[B3LYP-D4/C-PCM] first transition state in the aqueous cleavage of the Si-N bond of SiF3-N(SiH3)2 (a cluster model of silicon nitride) by water, 1 further explicit water, in pure water, associative path; at this point: Si-O forms (remark: the vibrations don't confirm a saddle): silicon–nitrogen separation along the bond to the leaving group = 1.682 angstrom, modulus of the imaginary frequency ωi = 24 cm-1, interatomic distance r(Si-O) for the developing bond = 2.729 angstrom, ∠(incoming group···central atom–leaving group) = 80 deg
[B3LYP-D4/C-PCM] the fourth transition state in the aqueous cleavage of the Si-N bond of Si(CH3)2(NH2)-NHSiH3 (a cluster model of SiCN) by H2F3⁻, 3 further explicit waters, etchant at 1 mol/L, associative path; at this point: Si-N breaks: silicon–nitrogen separation along the bond to the leaving group = 2.485 angstrom, modulus of the imaginary frequency ωi = 94 cm-1
[B3LYP-D4/C-PCM] second transition state for H3PO4-assisted hydrolysis of the Si–N bond in the silicon nitride cluster model SiF3-NHSi(OH)3 in aqueous solution, 3 further explicit waters, etchant at 1 mol/L, associative path; at this point: H transfer: silicon–nitrogen separation along the bond to the leaving group = 1.779 angstrom, modulus of the imaginary frequency ωi = 570 cm-1
[B3LYP-D4/C-PCM] first transition state in the aqueous cleavage of the Si-N bond of Si(NH2)2(OH)-N(SiH3)2 (a cluster model of silicon nitride) by F⁻ with NH4⁺, 3 further explicit waters, etchant at 1 mol/L, its parts already together, associative path; at this point: Si-F forms: silicon–nitrogen separation along the bond to the leaving group = 1.714 angstrom, modulus of the imaginary frequency ωi = 91 cm-1, interatomic distance r(Si-F) for the developing bond = 2.415 angstrom, ∠(incoming group···central atom–leaving group) = 79 deg
[B3LYP-D4/C-PCM] Int-1 of aqueous hydrolysis of Si–N in the SiCN model cluster Si(OH)3–N(CH3)SiH3, with H3PO4 as helper, 3 further explicit waters, etchant at 1 mol/L, associative path; at this point: adduct: silicon–nitrogen separation along the bond to the leaving group = 1.967 angstrom
[B3LYP-D4/C-PCM] the second intermediate in the aqueous cleavage of the Si-N bond of Si(CH3)(NH2)2-NHSiH3 (a cluster model of SiCN) by F⁻ with NH4⁺, 3 further explicit waters, etchant at 1 mol/L, its parts already together, associative path; at this point: adduct: silicon–nitrogen separation along the bond to the leaving group = 1.754 angstrom, silicon–fluorine distance in the new bond = 1.931 angstrom, ∠(new ligand–central atom–leaving group) = 84 deg
[ωB97X-D3(BJ)] product complex of the gas-phase ligand exchange Co(Me-amd)2 + SiH2Cl2 → Co(Me-amd)Cl + SiH2ClN(C(CH3)(NCH3))(CH3), quartet; Me-amd: N,N'-dimethylacetamidinate: Si–N distance (bond formed in the reaction) = 1.75 angstrom, silicon-nitrogen bond order from Mayer analysis for the bond that the reaction forms = 0.97
[B3LYP-D4/C-PCM] second TS of Si-N bond scission by the H2PO4⁻ ion in aqueous solution (Si(NH2)2(OH)-NH2 cluster model of silicon nitride), 3 further explicit waters, etchant at 1 mol/L, associative path; at this point: Si-N breaks: silicon–nitrogen separation along the bond to the leaving group = 2.732 angstrom, modulus of the imaginary frequency ωi = 95 cm-1
[B3LYP-D4/C-PCM] INT3 species formed when aqueous H2PO4⁻ cleaves the Si-N bond of the silicon nitride cluster model Si(NH2)2F-N(SiH3)2, 3 further explicit waters, etchant at 1 mol/L, associative path; at this point: adduct: silicon–nitrogen separation along the bond to the leaving group = 1.831 angstrom
[B3LYP-D4/C-PCM] third intermediate in the aqueous cleavage of the Si-N bond of Si(NH2)2(OH)-N(SiH3)2 (a cluster model of silicon nitride) by two HF, 3 further explicit waters, etchant at 1 mol/L, its parts already together, associative path; at this point: adduct: silicon–nitrogen separation along the bond to the leaving group = 1.817 angstrom
[B3LYP-D4/C-PCM] second intermediate in the aqueous cleavage of the Si-N bond of Si(OSiH3)3-NHSiH3 (a cluster model of silicon oxynitride) by F⁻ with NH4⁺, 3 further explicit waters, etchant at 1 mol/L, its parts already together, associative path; at this point: adduct: silicon–nitrogen separation along the bond to the leaving group = 1.942 angstrom, silicon–fluorine distance in the new bond = 1.732 angstrom, ∠(new ligand–central atom–leaving group) = 179 deg
[B3LYP-D4/C-PCM] fourth intermediate in the aqueous cleavage of the Si-N bond of Si(NHSiH3)(NH2)2-NH2 (a cluster model of silicon nitride) by two HF, 3 further explicit waters, etchant at 1 mol/L, its parts already together, associative path; at this point: adduct: silicon–nitrogen separation along the bond to the leaving group = 1.806 angstrom